According to DFT (r2SCAN), Y$_{4}$PdS$_{3}$ in Cmmm has a bulk modulus of 87 GPa. According to DFT (r2SCAN), TaCuAu$_{4}$ in P4/mmm has a bulk modulus of 167 GPa. At the DFT (r2SCAN) level, Sr$_{3}$AuAl$_{3}$Ge$_{2}$ in P$\bar{6}$2m shows a bulk modulus of 57 GPa. At the DFT (r2SCAN) level, La$_{3}$Mg$_{3}$Zn$_{8}$ in Immm shows a bulk modulus of 60 GPa. According to DFT (r2SCAN), Sr$_{2}$LaAl$_{9}$ in R$\bar{3}$m has a bulk modulus of 62 GPa. At the DFT (r2SCAN) level, LaMgGe in P4/nmm shows a bulk modulus of 60 GPa. According to DFT (r2SCAN), Cu$_{2}$GeS$_{3}$ in P31m has a bulk modulus of 75 GPa. When NbO2 (I41/a) is measured, the bulk modulus is 235 GPa. According to DFT (r2SCAN), NbO$_{2}$ in I4$_{1}$/amd has a bulk modulus of 201 GPa. At the r²SCAN+rVV10 level, BaTi$_{4}$Te$_{8}$ in R$\bar{3}$m shows a bulk modulus of 28 GPa. According to DFT (r2SCAN), IrPd3Pt4 in I4/mmm has a bulk modulus of 248 GPa. At the DFT (r2SCAN) level, TiTa3Mo4 in P4/mmm shows a bulk modulus of 222 GPa. At the DFT (r2SCAN) level, BaTa$_{2}$O$_{6}$ in P$\bar{3}$1m shows a bulk modulus of 97 GPa. At the r²SCAN+rVV10 level, TlFeSe2 in C2/m shows a bulk modulus of 26 GPa. At the DFT (r2SCAN) level, La2YIr9 in R-3m shows a bulk modulus of 204 GPa. According to r²SCAN+U, CuMg30NiO32 in P4/mmm has a bulk modulus of 168 GPa. According to DFT (r2SCAN), Y$_{2}$Pt$_{3}$Si in R$\bar{3}$m has a bulk modulus of 165 GPa.